formula, case, functional, remark, result
N_O defect near the interface between amorphous Al2O3 and the amorphous InGaZnO4 beneath it, "1.4 Å into the amorphous Al2O3 from interface 2, at a site bonded to 3 Al", HSE, one site in one model; a metastable level; not converged with the cell's size; this method missed its lab check; includes rebonding, vertical trap level E_T − E_V(a-InGaZnO4) for charge +2 → +1 3.28 eV; energy gained by relaxing the defect in charge state +1 from the geometry of charge state +2 2.07 eV; mass-weighted displacement ΔQ between charge states +2 and +1 7.4 amu^½ Å
N_O defect near the interface between amorphous SiO2 and the amorphous InGaZnO4 beneath it, "3.0 Å into the amorphous InGaZnO4 from interface 1, at a site bonded to 1 Ga + 1 In + 2 Zn", HSE, one site in one model; a metastable level; the glass itself may hold the carrier; not converged with the cell's size; this method missed its lab check; includes rebonding, vertical trap level E_T − E_V(a-InGaZnO4) for charge 0 → -1 3.65 eV; energy gained by relaxing the defect in charge state -1 from the geometry of charge state 0 1.90 eV; vertical trap level E_T − E_V(a-InGaZnO4) for charge -1 → 0 0.71 eV; energy gained by relaxing the defect in charge state 0 from the geometry of charge state -1 1.04 eV; mass-weighted displacement ΔQ between charge states 0 and -1 15.0 amu^½ Å